First-principles data

We ran PBEsol on Na2TaOsO6 [R-3] and found that its mass density is 7.363 g/cm3, its mean nearest-neighbour distance is 2.045 angstrom, its a is 5.466 angstrom, its unit-cell parameter c is 13.42 angstrom and its average nearest-neighbor distance at the 6-coordinate Ta site is 1.971 angstrom.